Calculated properties

We ran PBEsol on r2SCAN geometries on dissolved Mg in NiSi (Pnma) (rich limits set by the pure elements or spontaneous vacancies, ignoring other compounds) (remark: the same calculation in r2SCAN missed its lab check; this route is in doubt) and found that its Ni-rich equilibrium activation enthalpy of diffusion via V_Si, with its most stable site as the zero of energy is 2.35 eV and its Si-rich equilibrium activation enthalpy of diffusion via V_Si, with its most stable site as the zero of energy is 3.53 eV.